Calculated properties

Th3CdC (space group Pm-3m) was studied in DFT (r2SCAN), where its E_f equals -0.2 eV atom⁻¹.
Within DFT (LDA), Ba2IrPtBr (space group P-6m2) is found to have an E_f of -1.1 eV atom⁻¹.
Experiment gives Pt3Si (phase not stated) a formation enthalpy of -211 kJ/mol, or -0.546 eV/atom (298 K). Pt3Si (space group I4/mcm) was studied in DFT (r2SCAN), where its E_f equals -0.5 eV atom⁻¹.
V2CN (space group P6_3/mmc) was studied in DFT (r2SCAN), where its E_f equals -0.9 eV atom⁻¹.
TlGa2S2 (space group P-6m2) was studied in r²SCAN+rVV10, where its E_f equals -0.5 eV atom⁻¹.
Li3BaCd2P3 (space group R3m) was studied in DFT (r2SCAN), where its E_f equals -0.8 eV atom⁻¹.
CrOBr (space group Pmmn) was studied in r²SCAN+rVV10, where its E_f equals -1.8 eV atom⁻¹.
BaHSBr (space group P6_3mc) was studied in r²SCAN+rVV10, where its E_f equals -1.6 eV atom⁻¹.